crystal, symmetry, theory, electron band mass [m0]
CeBiCl6, C2/m, r²SCAN+rVV10, 4.10
HgFe2Cl8, C2/m, r²SCAN+U+rVV10, 32.00